Computed values

Within ωB97M(2) with measured sublimation enthalpies, the reaction Ru(EtCp)(dmpd)(g) + 14 (CH3)2NNH2(g) → Ru(s) + 14 CH3NCH2(g) + 14 HCN(g) + 24 H2(g) (dmpd: 2,4-dimethylpentadienyl) (remark: the same calculation in ωB97M-V missed its lab check) is found to have a reaction enthalpy at 298 K of 19.40 eV.

the reaction MoO2I2(g) + 3 CH3CH(CH3)OH(g) → Mo(s) + 3 CH3C(CH3)O(g) + 2 H2O(g) + 2 HI(g) was studied in CCSD(T) with measured sublimation enthalpies, where its reaction enthalpy at 298 K equals 1.33 eV.